{"compound": "BaMnNiAs2", "space_group": "P4/nmm", "method": "PBE", "cell volume per atom [Å3/atom]": 21.4}
{"compound": "LaO(O₂)", "space_group": "Cmcm", "method": "r2SCAN", "volumetric mass density [g cm⁻³]": 5.76, "E_compound − E_competing phases [meV atom⁻¹]": 60, "cohesive energy (E_coh) [eV/atom]": 5.42}
{"compound": "NH₄H₂PS₂", "space_group": "Cmme", "method": "r2SCAN+D4", "net magnetic moment μ [Bohr magnetons per atom]": 0.00}
{"compound": "Sc₂Ti₃CH₂", "space_group": "R-3m", "method": "PBEsol", "net magnetic moment μ [Bohr magnetons per atom]": 0.00}
{"compound": "CsCeCuS₃", "space_group": "Cmcm", "method": "PBE", "volumetric mass density [g cm⁻³]": 4.34, "E_compound − E_competing phases [meV atom⁻¹]": -133, "cohesive energy (E_coh) [eV/atom]": 4.39}
{"compound": "Sr₂CoTiO₆", "space_group": "P4/mbm", "method": "r2SCAN", "cell volume per atom [Å3/atom]": 11.4}
{"compound": "CrSCl", "space_group": "P3m1", "method": "r2SCAN+rVV10", "remark": "the magnetic order is undecided", "net magnetic moment μ [Bohr magnetons per atom]": 1.00}
{"compound": "Na₂FeNbO₆", "space_group": "R3", "method": "PBE", "net magnetic moment μ [Bohr magnetons per atom]": 0.00}
{"compound": "Bi2IBr", "space_group": "C2/m", "method": "r2SCAN+rVV10", "volumetric mass density [g cm⁻³]": 7.10, "E_compound − E_competing phases [meV atom⁻¹]": 8, "cohesive energy (E_coh) [eV/atom]": 2.44}
{"compound": "Li₃Cu₂Ag₄Al₃", "space_group": "I4/mmm", "method": "r2SCAN", "ΔEf [eV/atom]": -0.21}
{"compound": "Pb₄PrTe₅", "space_group": "R-3m", "method": "r2SCAN", "cell volume per atom [Å3/atom]": 35.3}
{"compound": "scheelite-type SmVO₄", "method": "r2SCAN", "remark": "4f levels left out", "calculated electronic band gap [eV]": 3.31}
{"compound": "FeOs2Be3", "space_group": "P63/mmc", "method": "PBE", "ΔEf [eV/atom]": -0.20}
{"compound": "ordered CrSBr₀.₅Cl₀.₅", "space_group": "Pmm2", "method": "r2SCAN+rVV10 fit to orders, Monte Carlo", "Curie temperature TC by total-energy mapping [K]": 179}
{"compound": "YNiTl", "space_group": "Pnma", "method": "r2SCAN", "ΔEf [eV/atom]": -0.35}
{"compound": "Rb2HgGeTe4", "space_group": "I-42m", "method": "r2SCAN+rVV10", "cell volume per atom [Å3/atom]": 34.8}